Relaxed structures from a DFT study of an O vacancy near the interface of Al2O3 on As-terminated GaAs(001)

They can include metastable forms and reference structures, such as a clean host or a free molecule. Learned potentials proposed many of the starting structures, and made any amorphous part.

A reaction's end (Al56As56Ga48H5O77, charge +1), relaxed in r2SCAN:
242
Lattice="11.3358 0 0 0 11.3358 0 -0.0883 -0.3394 31.3893" pbc="T T T"
As 9.57 3.443 0.198
As 3.625 3.538 0.26
As 1.152 6.569 0.291
As 7.537 7.329 0.311
As 0.863 0.424 0.397
H 0.082 5.515 0.517
As 10.33 10.034 0.56
As 4.846 10.162 0.722
As 6.556 0.596 0.923
Ga 8.555 5.326 1.473
Ga 11.172 2.523 1.724
Ga 2.713 5.285 1.71
Ga 5.372 2.713 1.754
Ga 0.048 8.081 1.84
Ga 5.892 8.186 1.882
Ga 2.755 11.031 1.899
Ga 8.577 10.94 2.092
As 7.063 3.979 3.035
As 4.242 6.745 3.064
As 1.337 3.866 3.187
As 9.849 6.7 3.153
As 9.931 1.145 3.338
As 4.14 1.173 3.284
As 1.446 9.499 3.27
As 7.138 9.542 3.458
Ga 5.644 5.335 4.529
Ga 8.407 2.574 4.609
Ga 11.274 5.301 4.592
Ga 2.871 8.076 4.636
Ga 2.728 2.542 4.707
Ga 8.543 8.055 4.742
Ga 0.006 10.965 4.673
Ga 5.608 11.041 4.682
As 4.229 3.952 6.024
As 1.399 6.688 6.022
As 1.382 1.057 6.098
As 7.05 1.118 6.05
As 9.857 3.926 6.051
As 7.03 6.685 6.066
As 9.936 9.545 6.083
As 4.218 9.562 6.053
Ga 5.623 2.523 7.458
Ga 11.271 2.478 7.469
Ga 2.809 5.317 7.481
Ga 8.454 5.304 7.499
Ga 0.016 8.121 7.467
Ga 5.644 8.154 7.467
Ga 2.809 10.972 7.499
Ga 8.48 10.99 7.453
As 4.237 1.08 8.876
As 9.879 1.059 8.896
As 1.379 3.883 8.877
As 7.04 3.893 8.905
As 4.222 6.749 8.889
As 9.897 6.732 8.871
As 1.398 9.536 8.895
As 7.066 9.569 8.874
Ga 2.805 2.474 10.303
Ga 8.457 2.474 10.314
Ga 5.643 5.34 10.304
Ga 11.291 5.3 10.289
Ga 2.809 8.143 10.33
Ga 8.482 8.14 10.295
Ga 11.296 10.94 10.294
Ga 5.665 11.009 10.292
As 1.391 1.017 11.681
As 4.228 3.927 11.701
As 9.839 3.93 11.714
As 1.381 6.691 11.714
As 7.081 6.724 11.737
As 9.866 9.543 11.735
As 4.238 9.596 11.693
As 7.083 1.052 11.752
Ga 11.25 2.433 13.009
Ga 5.685 2.549 13.101
Ga 11.259 8.067 13.11
Ga 5.675 8.202 13.082
Ga 2.834 10.987 13.144
Ga 2.797 5.294 13.157
Ga 8.447 5.311 13.243
Ga 8.486 10.96 13.208
As 1.36 3.748 14.43
As 9.947 1.072 14.534
As 4.263 1.172 14.488
As 4.279 6.791 14.502
As 1.377 9.473 14.46
As 7.033 9.524 14.616
As 7.034 3.866 14.684
As 9.909 6.706 14.666
Ga 11.231 5.01 15.9
Ga 2.82 8.156 15.924
Ga 0.11 10.963 15.892
Ga 5.657 11.109 15.909
Ga 2.795 2.474 15.985
Ga 5.481 5.285 16.013
Ga 8.542 2.412 16.078
Ga 8.537 8.202 16.108
As 1.919 6.027 17.026
As 9.574 10.13 17.128
As 3.689 10.184 17.145
As 1.841 0.598 17.396
As 3.707 4.312 17.438
As 10.141 3.556 17.497
As 7.054 6.659 17.481
As 7.048 0.999 17.558
H 5.948 2.079 17.754
H 1.409 6.21 18.452
Al 8.71 5.182 18.556
Al 10.046 9.832 19.386
Al 4.243 10.258 19.479
O 9.749 6.091 19.655
Al 6.394 7.384 19.681
O 10.897 8.32 19.954
O 5.081 8.733 19.997
O 5.305 0.281 20.083
O 8.21 4.307 20.132
O 8.424 10.111 20.113
Al 7.283 0.117 20.22
O 2.246 7.499 20.199
O 2.58 10.298 20.175
O 2.733 1.976 20.263
Al 1.495 0.548 20.416
O 5.494 3.245 20.419
O 5.127 6.257 20.427
Al 1.197 9.064 20.364
O 0.058 10.64 20.418
O 8.281 1.573 20.599
Al 4.453 1.79 20.551
O 0.358 4.603 20.597
O 0.27 1.93 20.651
Al 1.548 5.901 20.701
Al 3.948 7.56 20.678
Al 7.266 3.049 20.803
O 2.845 4.67 20.775
O 7.737 7.724 20.765
Al 1.541 3.254 20.923
Al 9.895 4.731 20.892
Al 9.581 7.395 20.874
Al 4.591 4.702 21.09
Al 10.001 1.625 21.328
Al 7.855 9.215 21.824
O 9.712 3.25 22.085
O 9.713 6.039 22.129
O 1.068 9.039 22.149
O 7.203 10.901 22.081
O 9.583 8.862 22.155
O 1.827 0.603 22.291
O 4.438 1.721 22.335
O 1.338 6.355 22.431
O 3.772 7.721 22.415
Al 10.926 10.041 22.37
O 10.188 0.327 22.552
O 7.018 2.942 22.589
O 4.83 4.545 22.835
O 1.495 3.44 22.876
Al 3.461 0.414 23.028
Al 2.075 7.881 22.984
O 4.165 10.255 22.997
O 6.677 8.52 23.163
Al 4.935 8.8 23.26
Al 5.412 2.77 23.366
Al 8.571 3.082 23.428
Al 1.399 1.796 23.55
Al 1.312 5.072 23.64
Al 7.502 0.224 23.686
Al 9.514 5.957 23.846
O 8.646 1.536 24.193
O 6.039 0.88 24.395
O 8.497 4.531 24.384
Al 10.058 0.378 24.482
O 2.807 1.182 24.501
O 8.709 7.378 24.461
O 0.014 1.68 24.567
Al 4.59 5.098 24.605
O 11.102 5.432 24.556
O 2.736 5.628 24.567
O 2.011 8.49 24.613
O 8.65 10.437 24.591
Al 6.716 7.683 24.828
O 4.988 3.354 24.942
O 4.897 8.251 24.936
O 6.282 5.949 25.045
Al 0.655 9.637 25.145
Al 9.123 8.871 25.316
Al 3.39 9.017 25.766
Al 7.524 4.926 25.867
Al 5.531 0.379 25.973
O 4.221 10.58 26.049
Al 2.803 0.547 26.177
O 10.719 8.795 26.223
O 1.833 10.37 26.23
Al -0.042 1.985 26.321
Al 10.822 5.105 26.341
O 7.563 8.57 26.268
Al 2.679 6.045 26.37
O 10.204 0.567 26.529
O 4.112 5.057 26.468
H 7.864 0.264 26.569
Al 4.738 3.42 26.724
O 10.594 3.472 26.688
O 9.036 5.649 26.652
O 4.472 1.541 26.835
O 1.663 1.849 26.833
O 3.115 7.698 26.937
O 6.996 0.159 26.988
O 6.563 3.858 26.981
O 1.071 5.629 26.966
Al 7.745 8.388 27.994
Al 11.147 8.752 28.025
Al 10.338 0.394 28.308
O 3.777 3.181 28.404
Al 8.868 5.626 28.435
O 7.449 6.733 28.504
Al 1.665 2.377 28.57
O 9.441 8.643 28.581
O 0.208 10.41 28.632
Al 4.421 1.43 28.746
O 1.014 7.65 28.66
Al 2.935 7.728 28.731
Al 6.934 0.167 28.84
O 11.15 1.88 28.769
Al 6.798 3.599 28.767
O 5.141 -0.231 28.943
O 8.466 4.01 28.944
O 10.537 5.457 28.892
Al 1.016 5.765 28.907
O 6.232 1.94 29.012
O 2.888 5.922 29.037
O 8.803 0.052 29.117
O 2.645 0.918 29.064
O 1.095 3.917 29.217
O 7.143 9.567 29.2
O 4.837 7.813 29.262
O 2.922 9.455 29.346
Al 10.568 3.597 29.419
O 5.64 4.888 29.397
Al 3.877 4.516 29.623
Al 1.74 10.773 29.584
Al 6.103 6.591 29.739
Al 4.721 9.56 29.72
Al 8.845 9.73 29.948
H 6.906 0.369 30.845

A reaction's end (Al56As56Ga48H5O77, charge +1), relaxed in HSE06:
242
Lattice="11.3358 0 0 0 11.3358 0 -0.0883 -0.3394 31.3893" pbc="T T T"
As 9.626 3.462 0.01
As 3.629 3.517 0.25
As 1.106 6.509 0.242
As 7.566 7.344 0.286
As 0.864 0.404 0.367
H 0.043 5.453 0.494
As 10.341 10.033 0.539
As 4.86 10.16 0.737
As 6.562 0.581 0.911
Ga 8.59 5.292 1.372
Ga 11.165 2.537 1.611
Ga 5.386 2.682 1.746
Ga 2.708 5.274 1.678
Ga 0.042 8.067 1.789
Ga 5.906 8.178 1.867
Ga 2.756 11.023 1.881
Ga 8.581 10.94 2.071
As 7.084 3.981 2.982
As 4.242 6.74 3.032
As 1.322 3.856 3.142
As 9.845 6.68 3.104
As 1.44 9.484 3.235
As 4.129 1.17 3.272
As 9.945 1.168 3.279
As 7.147 9.54 3.442
Ga 5.655 5.329 4.489
Ga 8.415 2.576 4.569
Ga 11.274 5.298 4.556
Ga 2.873 8.074 4.61
Ga 0.005 10.974 4.625
Ga 2.715 2.545 4.68
Ga 8.552 8.043 4.711
Ga 5.608 11.041 4.658
As 7.056 1.122 6.023
As 9.858 3.927 6.027
As 4.232 3.953 5.993
As 1.399 6.685 5.997
As 7.031 6.681 6.041
As 9.94 9.549 6.05
As 4.218 9.562 6.034
As 1.376 1.056 6.077
Ga 5.625 2.525 7.433
Ga 0.02 8.127 7.442
Ga 5.647 8.154 7.448
Ga 8.482 10.992 7.428
Ga 11.268 2.48 7.452
Ga 2.814 5.319 7.459
Ga 8.455 5.304 7.48
Ga 2.808 10.975 7.48
As 4.238 1.086 8.861
As 9.876 1.061 8.885
As 1.381 3.887 8.862
As 7.039 3.895 8.893
As 9.9 6.74 8.855
As 4.222 6.752 8.878
As 1.397 9.541 8.885
As 7.068 9.573 8.86
Ga 2.807 2.481 10.293
Ga 8.455 2.476 10.307
Ga 5.643 5.343 10.296
Ga 11.294 5.308 10.278
Ga 2.808 8.148 10.321
Ga 8.486 8.147 10.284
Ga 11.296 10.947 10.287
Ga 5.667 11.015 10.281
As 1.392 1.026 11.681
As 4.228 3.931 11.705
As 9.839 3.937 11.71
As 1.382 6.698 11.717
As 7.084 6.731 11.73
As 4.236 9.606 11.689
As 9.864 9.554 11.737
As 7.081 1.057 11.757
Ga 11.251 2.444 13.011
Ga 5.683 2.554 13.111
Ga 11.257 8.078 13.111
Ga 5.677 8.211 13.072
Ga 2.836 11 13.147
Ga 2.8 5.302 13.164
Ga 8.445 5.315 13.24
Ga 8.486 10.97 13.219
As 1.357 3.761 14.445
As 4.26 1.18 14.511
As 4.291 6.803 14.504
As 1.38 9.486 14.468
As 9.949 1.089 14.552
As 7.022 9.533 14.626
As 7.036 3.873 14.699
As 9.904 6.713 14.669
Ga 11.226 5.028 15.912
Ga 2.825 8.161 15.918
Ga 0.113 10.973 15.903
Ga 5.654 11.117 15.936
Ga 2.793 2.492 16.004
Ga 5.482 5.295 16.023
Ga 8.547 2.43 16.104
Ga 8.519 8.194 16.107
As 1.928 6.049 17.018
As 9.532 10.156 17.1
As 3.673 10.197 17.171
As 1.846 0.601 17.423
As 3.695 4.344 17.449
As 10.149 3.578 17.526
As 7.054 6.658 17.515
As 7.047 1.012 17.589
H 5.95 2.093 17.79
H 1.46 6.299 18.439
Al 8.719 5.194 18.597
Al 10.012 9.819 19.338
Al 4.229 10.258 19.509
O 9.744 6.109 19.711
Al 6.38 7.382 19.718
O 10.883 8.353 19.996
O 5.051 8.723 20.025
O 5.3 0.279 20.108
O 8.428 10.125 20.132
Al 7.293 0.135 20.24
O 8.215 4.316 20.171
O 2.551 10.306 20.197
O 2.731 2.002 20.288
O 2.216 7.499 20.272
Al 1.494 0.589 20.413
O 5.491 3.244 20.432
Al 1.197 9.068 20.395
O 0.02 10.67 20.404
O 5.117 6.256 20.476
O 8.3 1.583 20.625
Al 4.451 1.793 20.579
O 0.265 1.959 20.66
O 0.357 4.629 20.66
Al 3.934 7.549 20.722
Al 7.261 3.053 20.819
O 2.84 4.691 20.845
Al 1.542 5.909 20.82
O 7.728 7.743 20.793
Al 9.891 4.753 20.944
Al 9.565 7.406 20.926
Al 1.539 3.272 20.981
Al 4.595 4.69 21.144
Al 10.011 1.655 21.364
Al 7.844 9.233 21.847
O 9.712 3.267 22.115
Al 10.859 10.115 22.143
O 7.237 10.919 22.12
O 9.718 6.056 22.191
O 9.573 8.894 22.178
O 1.009 9.104 22.201
O 1.788 0.635 22.306
O 4.414 1.708 22.35
O 1.308 6.399 22.532
O 3.743 7.743 22.451
O 10.253 0.371 22.616
O 7.008 2.923 22.593
O 1.474 3.462 22.927
O 4.845 4.518 22.864
Al 3.422 0.409 23.032
Al 2.052 7.947 23.024
O 4.139 10.255 22.954
O 6.675 8.541 23.171
Al 4.933 8.824 23.266
Al 5.444 2.64 23.436
Al 8.546 3.096 23.427
Al 1.369 1.816 23.6
Al 7.527 0.217 23.747
Al 1.301 5.086 23.73
Al 9.526 5.943 23.92
O 8.628 1.567 24.217
H -0.019 10.395 24.271
O 6.033 0.917 24.37
O 8.475 4.527 24.385
O 2.772 1.155 24.507
O 8.73 7.401 24.466
Al 10.018 0.505 24.617
Al 4.596 5.057 24.601
O 2.761 5.632 24.596
O 8.785 10.433 24.557
O 0.007 1.766 24.669
O 11.089 5.393 24.665
O 2.047 8.56 24.667
Al 6.727 7.668 24.815
O 4.926 8.253 24.932
O 4.975 3.324 24.957
O 6.273 5.944 25.025
Al 9.088 8.879 25.365
Al 0.79 9.576 25.43
Al 3.508 9.014 25.801
Al 7.488 4.914 25.855
Al 5.62 0.371 26.007
O 4.247 10.608 25.965
Al 2.88 0.588 26.2
O 10.727 8.8 26.245
O 7.545 8.548 26.256
Al 2.737 6.034 26.395
O 1.891 10.427 26.405
O 10.306 0.511 26.501
Al 0.013 1.991 26.482
O 4.149 5.036 26.478
Al 10.817 5.139 26.51
O 8.981 5.647 26.606
Al 4.745 3.392 26.732
O 4.48 1.528 26.845
O 1.756 1.928 26.816
O 7.002 0.059 26.928
O 3.162 7.7 26.95
O 10.597 3.482 26.954
O 6.555 3.849 26.972
O 1.141 5.619 26.958
Al 7.694 8.415 27.986
Al 11.113 8.694 28.109
Al 10.327 0.308 28.285
O 3.755 3.164 28.422
Al 8.827 5.676 28.387
O 7.408 6.75 28.47
Al 6.947 0.138 28.648
O 11.224 1.777 28.636
Al 1.8 2.405 28.562
O 10.553 5.532 28.623
O 9.4 8.612 28.582
Al 6.813 3.589 28.747
O 1.042 7.635 28.66
Al 2.965 7.725 28.75
O 0.195 10.344 28.654
Al 4.462 1.406 28.76
O 8.476 4.05 28.878
Al 1.05 5.754 28.904
O 5.15 -0.232 28.991
O 6.243 1.942 28.986
Al 10.554 3.545 29.049
O 2.917 5.913 29.047
O 8.806 0.01 29.113
O 2.677 0.899 29.055
O 1.066 3.906 29.129
O 7.109 9.544 29.216
O 4.838 7.806 29.279
O 5.661 4.877 29.398
O 2.942 9.443 29.361
Al 3.908 4.508 29.637
Al 1.755 10.762 29.552
Al 6.106 6.59 29.739
Al 4.752 9.56 29.741
Al 8.793 9.718 29.963
H 6.851 0.411 30.843

A reaction's end (Al56As56Ga48H5O77, charge +1), relaxed in HSE06:
242
Lattice="11.3358 0 0 0 11.3358 0 -0.0883 -0.3394 31.3893" pbc="T T T"
As 9.628 3.469 0.009
As 3.623 3.499 0.222
As 1.126 6.527 0.234
As 7.581 7.359 0.295
As 0.885 0.41 0.367
H 0.058 5.473 0.471
As 10.36 10.037 0.542
As 4.863 10.161 0.722
As 6.567 0.582 0.909
Ga 8.592 5.298 1.373
Ga 11.172 2.535 1.606
Ga 5.386 2.682 1.734
Ga 2.712 5.269 1.662
Ga 0.056 8.067 1.793
Ga 5.91 8.181 1.866
Ga 2.768 11.022 1.881
Ga 8.591 10.938 2.068
As 7.086 3.978 2.98
As 4.247 6.733 3.027
As 1.33 3.853 3.137
As 9.853 6.681 3.105
As 1.45 9.485 3.239
As 4.138 1.17 3.271
As 9.951 1.168 3.279
As 7.151 9.543 3.442
Ga 5.66 5.324 4.489
Ga 8.418 2.572 4.569
Ga 11.282 5.294 4.555
Ga 2.88 8.066 4.611
Ga 0.01 10.971 4.629
Ga 2.72 2.541 4.681
Ga 8.556 8.041 4.712
Ga 5.614 11.04 4.662
As 7.063 1.117 6.03
As 4.237 3.947 5.997
As 9.864 3.921 6.029
As 1.405 6.678 6.001
As 7.037 6.676 6.044
As 4.225 9.555 6.037
As 1.382 1.051 6.081
As 9.945 9.544 6.055
Ga 5.629 2.518 7.441
Ga 0.025 8.117 7.449
Ga 8.487 10.984 7.436
Ga 11.272 2.473 7.457
Ga 2.818 5.31 7.465
Ga 8.461 5.297 7.484
Ga 5.652 8.146 7.454
Ga 2.814 10.966 7.485
As 4.243 1.074 8.87
As 9.883 1.051 8.894
As 1.386 3.876 8.871
As 7.045 3.887 8.901
As 4.229 6.741 8.886
As 9.905 6.728 8.866
As 1.404 9.528 8.893
As 7.074 9.562 8.87
Ga 2.809 2.466 10.303
Ga 8.459 2.465 10.317
Ga 5.648 5.33 10.307
Ga 11.297 5.293 10.29
Ga 2.816 8.135 10.332
Ga 8.489 8.134 10.297
Ga 11.301 10.933 10.295
Ga 5.671 11.002 10.293
As 1.396 1.007 11.693
As 4.231 3.916 11.716
As 9.845 3.92 11.728
As 1.387 6.684 11.728
As 7.087 6.715 11.748
As 9.871 9.539 11.748
As 4.246 9.588 11.707
As 7.086 1.045 11.768
Ga 11.252 2.416 13.028
Ga 5.685 2.539 13.124
Ga 11.264 8.062 13.127
Ga 5.685 8.194 13.1
Ga 2.799 5.284 13.176
Ga 2.838 10.978 13.162
Ga 8.491 10.954 13.228
Ga 8.451 5.301 13.259
As 4.264 1.155 14.523
As 1.36 3.735 14.457
As 4.284 6.784 14.526
As 1.384 9.467 14.493
As 9.953 1.058 14.575
As 7.042 9.517 14.65
As 7.039 3.855 14.713
As 9.911 6.703 14.689
Ga 11.222 5.001 15.919
Ga 0.114 10.947 15.938
Ga 5.658 11.093 15.949
Ga 2.799 2.465 16.015
Ga 5.49 5.283 16.038
Ga 2.825 8.144 15.954
Ga 8.545 2.404 16.115
Ga 8.547 8.196 16.145
As 1.932 6 17.04
As 9.589 10.117 17.202
As 3.682 10.177 17.2
As 1.852 0.578 17.45
As 10.132 3.564 17.538
As 3.71 4.305 17.458
As 7.051 6.672 17.519
As 7.053 0.976 17.602
H 5.96 2.059 17.812
H 1.415 6.185 18.468
Al 8.694 5.189 18.594
Al 10.064 9.793 19.465
Al 4.247 10.254 19.538
O 9.725 6.094 19.709
Al 6.386 7.389 19.729
O 5.307 0.285 20.131
O 10.936 8.281 20.051
O 5.072 8.737 20.078
Al 7.301 0.119 20.244
O 8.184 4.304 20.169
O 2.249 7.486 20.196
O 8.442 10.108 20.167
O 2.572 10.285 20.232
O 2.726 1.954 20.347
Al 1.48 0.54 20.44
O 5.097 6.256 20.385
Al 1.225 9.019 20.388
O 5.464 3.253 20.47
O 0.075 10.586 20.538
O 8.28 1.583 20.608
Al 4.452 1.79 20.61
O 0.316 4.57 20.59
O 0.255 1.908 20.661
Al 1.499 5.889 20.656
Al 3.932 7.542 20.723
Al 7.236 3.044 20.831
O 2.798 4.66 20.765
O 7.741 7.731 20.815
Al 1.516 3.25 20.942
Al 9.862 4.721 20.925
Al 9.576 7.372 20.949
Al 4.552 4.725 21.112
Al 9.987 1.639 21.354
Al 7.878 9.228 21.853
O 9.69 3.248 22.118
O 7.244 10.916 22.125
O 9.667 6.006 22.188
O 9.624 8.871 22.19
O 1.243 9.038 22.252
O 1.767 0.572 22.351
O 4.447 1.679 22.392
O 1.169 6.351 22.356
O 3.768 7.67 22.463
H 1.934 9.693 22.474
Al 10.905 10.106 22.463
O 10.187 0.392 22.613
O 7 2.866 22.61
O 4.743 4.848 22.813
O 1.438 3.442 22.892
O 4.044 10.221 22.927
Al 3.413 0.412 23.056
O 6.665 8.575 23.176
Al 2.193 7.483 23.304
Al 4.909 8.818 23.258
Al 5.607 2.29 23.547
Al 8.55 3.052 23.454
Al 1.35 1.811 23.607
Al 1.099 5.067 23.599
Al 7.59 0.133 23.763
Al 9.435 5.919 23.907
O 8.615 1.531 24.261
O 6.048 0.747 24.398
O 8.419 4.492 24.403
O 2.798 1.218 24.507
Al 4.886 5.034 24.502
O 2.355 6.031 24.454
O 8.703 7.397 24.455
Al 10.063 0.454 24.613
O 10.978 5.334 24.631
O 2.073 8.648 24.62
O 8.775 10.395 24.566
O -0.016 1.811 24.663
Al 6.735 7.736 24.832
O 5.274 3.32 24.877
O 4.916 8.297 24.939
O 6.333 5.999 25.073
Al 0.694 9.716 25.186
Al 9.148 8.855 25.353
Al 3.428 9.054 25.792
Al 7.506 4.923 25.901
O 4.211 10.617 26.033
Al 5.617 0.313 26.082
O 3.951 4.947 26.087
Al 2.84 0.598 26.197
Al 2.627 6.101 26.237
O 10.757 8.803 26.214
O 7.58 8.574 26.257
O 1.822 10.463 26.297
O 10.294 0.545 26.516
Al -0.009 2.015 26.466
Al 10.786 5.135 26.488
Al 4.728 3.412 26.649
O 8.987 5.663 26.627
O 4.492 1.565 26.793
O 1.737 1.958 26.801
O 1.101 5.623 26.932
O 3.153 7.686 26.908
O 7.023 0.07 26.97
O 10.574 3.491 26.977
O 6.477 3.956 27.013
Al 7.731 8.457 27.985
Al 11.157 8.736 28.031
Al 10.345 0.333 28.29
O 3.799 3.234 28.349
Al 8.832 5.707 28.42
Al 1.763 2.413 28.549
O 7.424 6.796 28.481
O 1.053 7.651 28.631
O 9.44 8.653 28.564
O 0.22 10.375 28.64
Al 6.97 0.167 28.69
Al 4.475 1.457 28.734
O 11.244 1.799 28.661
O 10.552 5.533 28.669
Al 2.969 7.734 28.71
Al 6.771 3.643 28.774
O 8.436 4.089 28.889
Al 1.054 5.777 28.875
O 5.156 -0.194 28.98
O 2.692 0.935 29.017
O 6.245 1.979 28.99
O 2.923 5.928 29.023
O 8.833 0.049 29.139
Al 10.568 3.576 29.069
O 1.085 3.931 29.124
O 7.144 9.576 29.228
O 4.842 7.841 29.254
O 2.945 9.468 29.314
O 5.642 4.937 29.428
Al 1.768 10.791 29.535
Al 3.895 4.53 29.627
Al 6.113 6.642 29.745
Al 4.741 9.592 29.717
Al 8.84 9.744 29.952
H 6.861 0.422 30.842
